At the transition-state theory on optB88-vdW//r2SCAN+rVV10 (no better than guessing on published processes) level, the initial uptake of (1-ethyl-1,4-cyclohexadiene)(ethylbenzene)ruthenium after the inhibitor butanal (100 Pa; a layer with a one-molecule gap in each cell wherever it stays) on clean Ru(0001) vs. amorphous SiO₂ with 4.1 OH/nm² (precursor pressure at the surface 10 Pa) (remark: r2SCAN+rVV10 missed its lab check on sticking probabilities; first steps on ideal surfaces, not a film's selectivity; one patch of a glass that a learned potential made; the limits are for a further step that takes 1 s or no time; the reference surface relaxed to a lower form; the slab has a lower form; this approach missed its lab check on selectivity; uptake on Ru(0001) is rough; uptake on SiO2 is rough) shows a lower estimate of log10 of the relative uptake rate, Ru(0001) vs. SiO₂, at T = 250 °C of -9.3, a lower estimate of log10 of the relative uptake rate, Ru(0001) vs. SiO₂, at T = 350 °C of -8.4, an upper bound of log_10(r_Ru(0001)/r_SiO₂), r = uptake rate, at 250 °C of -4.7 and an upper bound of log_10(r_Ru(0001)/r_SiO₂), r = uptake rate, at 350 °C of -2.6.